Computed values

| Formula | Space group | Case | Method | Remark | Result |
|---|---|---|---|---|---|
| SnO2 | P42/nmc | on the lattice of TiO2 | PBE | - | mean NN distance 1.983 angstrom; mean distance d_avg of the 4 nearest atoms from the Sn site 1.983 angstrom |
| VNbC2 | P4/mmm | on the lattice of ZrNbC2 | PBE | - | mean NN distance 2.286 angstrom; mean distance d_avg of the 6 nearest atoms from the V site 2.295 angstrom |
| CrF2 | P21/c | +2.4% biaxial strain in the (100) plane, other dimensions held | PBE+D3(BJ) | - | mean NN distance 1.996 angstrom; shortest F–neighbor distance in the first coordination shell 1.996 angstrom; distance from F to its farthest first-shell neighbor 2.001 angstrom |
| InGaS3 | - | atomically thin sheet, on the lattice of InGaSe3 | PBE | - | mean NN distance 2.419 angstrom; thickness between the outermost atoms 5.918 angstrom; avg. 1NN shell distance (S site) 2.486 angstrom |
| Cu4In3Sn | Pmm2 | +2.4% uniaxial strain along [001], other dimensions held | r2SCAN | - | mean NN distance 2.662 angstrom; shortest Sn–neighbor distance in the first coordination shell 2.786 angstrom; distance from Sn to its farthest first-shell neighbor 2.822 angstrom |
| ordered ZnS0.5Se0.5 | P-4m2 | +1.5% biaxial strain in the (001) plane, other dimensions held | PBE | - | mean NN distance 2.425 angstrom; shortest Se–neighbor distance in the first coordination shell 2.488 angstrom; distance from Se to its farthest first-shell neighbor 2.488 angstrom |
| NbCoAl2 | P4/mmm | +2.25% shear strain between [110] and [001] | PBEsol | - | mean NN distance 2.688 angstrom; shortest Al–neighbor distance in the first coordination shell 2.688 angstrom; distance from Al to its farthest first-shell neighbor 2.731 angstrom |
| TiO2 | P21/c | on the lattice of HfO2 | PBE | doubtful | mean NN distance 1.832 angstrom; mean distance d_avg of the 7 nearest atoms from the Ti site 2.206 angstrom |
| AgTaO3 | Pm-3m | +4.5% biaxial strain in the (001) plane, other dimensions held | PBEsol | - | mean NN distance 2.191 angstrom; shortest O–neighbor distance in the first coordination shell 1.979 angstrom; distance from O to its farthest first-shell neighbor 2.068 angstrom |
| ordered In0.5Ga0.5N | I-42d | on the lattice of InAlN2 | PBE | - | mean NN distance 1.994 angstrom; mean distance d_avg of the 4 nearest atoms from the Ga site 1.944 angstrom |
| Ir3Rh | C2/m | +3.38% shear strain between [100] and [010] | PBEsol | - | mean NN distance 2.663 angstrom; shortest Rh–neighbor distance in the first coordination shell 2.676 angstrom; distance from Rh to its farthest first-shell neighbor 2.750 angstrom |
| CuAlTe2 | - | atomically thin sheet, +6% uniaxial strain in its plane, at right angles to a shortest lattice vector | PBEsol | - | mean NN distance 2.646 angstrom; thickness between the outermost atoms 3.334 angstrom; shortest Al–neighbor distance in the first coordination shell 2.647 angstrom; distance from Al to its farthest first-shell neighbor 2.950 angstrom; in-plane transverse strain 0.146 % |